Simulation summary

When Ni on Ti's site in anatase TiO2 (I41/amd) (charge +2, spin 1, about C2 symmetry, nucleus: Ti with 6 O at 1.87 to 2.37 Å, 2.37 Å from the atom with the most spin, mean of 2 alike) is calculated with DD-PBE0 on HSE06 geometries (remark: not checked against measurements; a lower, rearranged state exists), the quadrupole coupling eQVzz/h of ⁴⁷Ti is 32.6 MHz.
We ran r²SCAN on HSE06 geometries on W replacing Ti (W_{Ti}) in tetragonal STO (I4/mcm) (charge +1, spin 1/2, about C1 symmetry, nucleus: Ti with 6 O at 1.88 to 2.02 Å, 3.92 Å from the atom with the most spin) (remark: not checked against measurements; some of the distortion may be the host's own) and found that its quadrupole coupling eQVzz/h of ⁴⁷Ti is -3.11 MHz.